Computed values

| crystal | space group | system | theory | remark | result |
|---|---|---|---|---|---|
| aqueous cleavage of the Si-O bond of Si(OH)2-O in the ring Si(OH)2O(SiH2O) (a cluster model of strained SiO2) by HF with H3O⁺ | - | associative mechanism, 3 additional explicit waters, preformed etchant complex at 1 mol/L | LC-ωPBE-D3(BJ)/SMD//B3LYP-D4 | this method missed its lab check; in ωB97M-V/SMD it lies below a neighboring minimum, so is no barrier from that side | ΔG(TS2, Si–O cleavage + H transfer) vs. separated reactants at 25 °C -17.3 kJ mol⁻¹ |
| amorphous 1:3:2 indium-gallium-zinc oxide | - | O atom (bonded to 1 In, 2 Ga and 1 Zn; 2.95 Å from the defect) at an O vacancy holding two H (charge +2; as one H on metal and a hydroxyl; the missing O was bonded to 2 In and 1 Ga; nearest metals Ga at 1.9 Å, In at 2.1 Å, In at 2.2 Å, Ga at 3.2 Å and Ga at 3.2 Å) | r²SCAN | not checked against measurements; a learned potential made the glass; without the cell's charged background, about 0.2 eV higher per unit of positive charge; with the core hole its sign may differ | ΔE$_B$(O 1s, initial state) with respect to the pristine-film O average 1.18 eV; initial-state contribution to the O 1s binding energy shift, referenced to the same atom with no defect present 0.20 eV |
| tetragonal TiAlN$_2$ | I4$_1$/amd, No. 141 | Vac$_{N}^{×}$, μ_N taken from the elemental phase | r²SCAN | not checked against measurements | energy of formation 4.16 eV |
| zinc blende AlN with Gd on 25% of the cation sites | - | stress-free, one quasi-random Al36Gd12N48 cell | r²SCAN | not checked against measurements | cell length a 4.604 Å |
| gas-phase dissociative ionization e⁻ + SiH3(iPr-amd) → SiH3 + iPr-amd⁺ (rearranged) + 2 e⁻ | - | iPr-amd: N,N'-diisopropylacetamidinato | B2GP-PLYP-D3(BJ)//ωB97X-D3(BJ) | not checked against measurements | thermochemical threshold at 0 K 9.35 eV |
| amorphous In-Ga oxide (In:Ga = 2:1) | - | Ga atom (with a share of the trapped electrons; neighbours O at 1.88, 1.95 and 1.98 Å; nearest metal In at 2.60 Å; 2.37 Å from the defect) at interstitial H (charge -1; as a hydroxyl; nearest metals Ga at 2.4 Å, In at 2.7 Å, In at 2.8 Å, In at 2.8 Å and In at 3.2 Å) | r²SCAN | not checked against measurements; a learned potential made the glass; it may ionize in a larger cell; metals trap two of the electrons, and in HSE06 such forms are almost never as stable as charge +1; without the cell's charged background, about 0.2 eV higher per unit of positive charge; with the core hole its sign may differ | ΔE$_B$(Ga 1s, initial state) with respect to the pristine-film Ga average 0.32 eV; initial-state contribution to the Ga 1s binding energy shift, referenced to the same atom with no defect present 0.44 eV |
| gas-phase reaction SiI3N(C(CH3)(NCH(CH3)2))(CH(CH3)2) → SiI3N(C(CH3)(NCH(CH3)2))(CHCH3) + CH3 | - | - | a collision-limit estimate on ωB97M-V//PBE0-D3(BJ) with Lindemann falloff | not checked against measurements | log10 of the upper-bound rate coefficient in s⁻¹ (300 °C, 100 Pa N$_2$ buffer gas) -10.1 |
| clean (110) surface of tungsten | - | F atom (bonded to Hf, and to W of the surface; one of 3 alike) of intact adsorbed HfF4, adsorbed at a surface density of 0.88 × 10¹⁴ per cm² | r2SCAN ΔSCF on r2SCAN+rVV10 geometries | not checked against measurements | F 1s XPS chemical shift referenced to F bonded to Hf in the free HfF$_4$ molecule after addition of the adsorbate-free surface's work function -2.85 eV; initial-state term of ΔE$_B$(F 1s) relative to F attached to Hf in HfF$_4$ gas, after adding the work function Φ of the adsorbate-free surface 0.30 eV; final-state effect on the F 1s core-electron binding energy shift from F bonded to Hf in gaseous HfF$_4$, with energy scales aligned by adding the adsorbate-free surface's work function -3.15 eV |
| TiO$_2$ (anatase, 8 f.u. cell, 1 Si in place of Ti) | - | +2% biaxially strained (001) film, P$\bar{4}$2m structure, axes as in the parent anatase cell, a ≤ b, single-domain fixed-strain response at 0 K | PBEsol | the same calculation in r2SCAN+rVV10 missed its lab check | ⟨ε$_s$⟩ 76.4; static ε$_r$ perpendicular to the film surface 24.3; static ε$_r$ (E ∥ a) 102; b-axis static dielectric constant 102; static k value in the c direction 24.3 |
| amorphous 1:3:6 indium-gallium-zinc oxide | - | Ga atom (neighbours O at 1.83, 1.92, 1.92 and 2.12 Å; nearest metal In at 2.94 Å; 1.5 Å from the defect) at an O vacancy (charge +1; the missing O was bonded to 2 Ga and 1 Zn; nearest metals Ga at 1.5 Å, Ga at 1.6 Å, Zn at 3.0 Å, Zn at 3.1 Å and Zn at 3.5 Å) | LAK on r2SCAN geometries | a learned potential made the glass; this form is never the stable one in HSE06 | N$_s$↑ − N$_s$↓ in the atom's PAW sphere 0.032 electrons; α minus β p-electron population in the atom's PAW sphere 0.031 electrons; local d spin magnetization in the PAW sphere 0.011 electrons |
| antimony-doped ZrO$_2$ in the polar Pca2_1 phase, Sb on 18.8% of cation sites with compensating V_O on 4.69% of O sites | - | zero stress, single Zr$_{26}$Sb$_6$O$_{61}$ SQS, homogeneous polarization switching via Pbcm, O ions crossing the cation planes | r2SCAN+rVV10 | this method missed its lab check; real films switch at far lower fields | theoretical intrinsic coercivity from the steepest slope of the polarization-reversal path, forward 16.8 MV/cm; E$_c$,int from the path's maximum slope, backward direction 9.7 MV/cm |
| third transition state for cleavage of the Si–O bond in the SiO$_2$ cluster model Si(OH)$_2$F-OSi(OH)$_3$ by HF$_2$⁻ in aqueous solution | - | 3 further explicit waters, etchant at 1 mol/L, associative path; at this point: Si-O breaks | ωB97M-V/SMD//B3LYP-D4 | - | Si-O Wiberg bond order (bond to the leaving group) 0.21; IAO charge on the central Si atom 2.01 e; IAO charge q(O) of the leaving atom -0.90 e |
| freestanding (100)-oriented monoclinic ZrO$_2$ (P21/c) thin film with a thickness of 12 cation layers | - | without adsorbed species | r2SCAN+rVV10 | not checked against measurements | average bond length d$_{avg}$ of surface O coordinated to 2 metal atoms 1.98 Å; avg. Bader charge of surface O (CN = 2) -1.21 e; average bond length d$_{avg}$ of surface O coordinated to 4 metal atoms 2.25 Å; avg. Bader charge of surface O (CN = 4) -1.39 e |
| clean NiAl(110) surface after uptake of 1.1 Cl atoms/nm² | - | reaction HCl(g) → Cl(surface) + 1/2 H2(g), surface area of 0.92 nm² per cell | r2SCAN+rVV10 | this method missed its lab check | coverage-averaged reaction energy, 0 → this coverage -1.14 eV |
| amorphous Ta$_2$O$_5$ with 4.7 OH per 100 Å² of surface | - | HfCl4 adsorbed on a full inhibitor layer of acetic acid (bound by AcOH + OH* → C2H3O2* + H2O; 3.9 per nm²), less one molecule per cell,, A = 1.27 nm² per cell | transition-state theory on r2SCAN+rVV10 | not checked against measurements; one patch of a glass that a learned potential made; the slab has a lower form; with estimated vibrations | Arrhenius parameter E$_a$ of molecular desorption at 250 °C 2.04 eV; log10 of the desorption prefactor of the molecularly adsorbed species in s⁻¹ at 250 °C 17.5; lg(k$_{des}$/s⁻¹), molecular desorption, T = 150 °C -6.9; lg(k$_{des}$/s⁻¹), molecular desorption, T = 250 °C -2.2; lg(k$_{des}$/s⁻¹), molecular desorption, T = 350 °C 0.9 |
| anatase TiO$_2$ co-doped with 1 N and 1 F on O sites per 16 formula units | - | zero-stress geometry, most favorable configuration found, SG Pmm2 | r2SCAN+rVV10 | not checked against measurements | mean distance between titanium and its coordinating neighbours 1.946 Å; effective coordination number of Ti 5.9 |